Computed values

Compound	Space group	Functional	Volumetric mass density [g/cm3]	Cohesive energy Ec [eV/atom]
HfGaBO5	P-1, No. 2	r2SCAN	6.90	6.51